Formula; Theory; Remark; Log10 of the desorption rate constant in s⁻¹ (200 °C); Log10 of the desorption rate constant in s⁻¹ (300 °C); Log10 of the desorption rate constant in s⁻¹ (400 °C)
MoOCl2 adsorbed on Mo(321); detailed balance with unit sticking on RPBE//rev-vdW-DF2; "the same calculation in rev-vdW-DF2 missed its lab check on binding energies; some starts fell apart, so it may be short-lived"; -27.4; -19.3; -13.7